Calculated properties

r²SCAN+rVV10 gives MgCd3Se4 [P-43m] a Mg–Se nearest-neighbor distance of 2.57 Å and a Cd–Se nearest-neighbor distance of 2.64 Å.

r²SCAN with HSE06 band edges gives Prᵢ in monoclinic Pr₂(HPO₃)₃·H₂O [P2₁/c] (remark: 4f levels left out) an acceptor ionization energy (0/-) of 5.18 eV, a transition level ε(0/-) measured down from the CBM of 2.24 eV, a transition level ε(-/2-) measured from the VBM of 5.47 eV, a transition level ε(-/2-) measured down from the CBM of 1.96 eV, a transition level ε(2-/3-) measured from the VBM of 5.73 eV and a transition level ε(2-/3-) measured down from the CBM of 1.69 eV.

r²SCAN with HSE06 band edges predicts that Ti_Al in alpha-aluminum fluoride [R-3c] has a transition level ε(+/0) measured from the VBM of 5.33 eV, a donor ionization energy (+/0) of 5.18 eV, an acceptor ionization energy (0/-) of 8.69 eV and a transition level ε(0/-) measured down from the CBM of 1.82 eV.

r2SCAN gives the (0001) surface of TiNb4S8 [P63/mmc] (ending in half a plane of Ti over 4 S) a vertical relaxation of surface titanium (negative towards the centre of the slab) of -0.14 Å.

r²SCAN+rVV10 with HSE06 band edges gives N on Se's site in Ge4SeS3 [P-1] (in the growth that favours it most) (remark: further charges may be stable) a midgap formation energy of 1.61 eV.

PBE0 predicts that Mo on In's site next to Si on In's site in bixbyite In2O3 [Ia-3] has a transition level ε(4+/3+) measured from the VBM of 1.74 eV and a transition level ε(3+/2+) measured from the VBM of 2.64 eV.

r²SCAN with HSE06 band edges predicts that wurtzite gallium arsenide has a p-type limit of EF − EV of -0.96 eV and an EC − EF at the n-type dopability limit of -0.24 eV.

r²SCAN+rVV10 gives monoclinic ordered SnSe₁.₅S₀.₅ [Pm] a layer exfoliation energy of 16.7 meV Å⁻², an energy cost per atom of exfoliating a layer of 69 meV atom⁻¹ and a vacuum level shift ΔE_vac across the layer of 0.13 eV.

r2SCAN gives the Ti_Si–P_Si complex in beta-silicon nitride a relative energy of the most stable configuration found at 3.89 Å separation (q = +1, closest pair set to zero) of 0.25 eV.

HSE06 predicts that the Nb_Ti–Al_Ti complex in anatase (titanium dioxide) (remark: the host may rearrange around Al_Ti–Nb_Ti(+2); the host may rearrange around Al_Ti(+1)) has a pairing energy for Al_Ti⁺ + Nb_Ti⁺ -> (Al_Ti–Nb_Ti)²⁺ (isolated defects minus complex) of 0.02 eV.

HSE06 predicts that the (210) surface plane of altaite (lead telluride) (top layer a half layer of PbTe, then PbTe, from the bulk band edges) has an electron affinity (EA) of 3.70 eV. As measured, PbTe (Fm-3m) has an electron affinity of 4.7 eV.

r²SCAN+rVV10 with HSE06 band edges gives Ga_Cu in tetragonal CuGa₃As₂Te₂ [P-4m2] (remark: further charges may be stable) a transition level ε(2+/+) measured from the VBM of 0.90 eV, a transition level ε(2+/+) measured down from the CBM of 0.03 eV, a transition level ε(+/0) measured from the VBM of 0.92 eV and a donor ionization energy (+/0) of 0.01 eV.